DFT results

The Cu_Hf defect in monoclinic hafnia (overall spin moment 1 μB when the defect charge is -2, 0 μB when it is -3) was studied in DD-r²SCAN (remark: the host also self-traps holes; such values missed their lab check), where its vertical emission energy for radiative hole capture at charge state -3 equals 3.89 eV and its E_abs for hole photoemission to the valence band from q = -2 (vertical) equals 6.13 eV.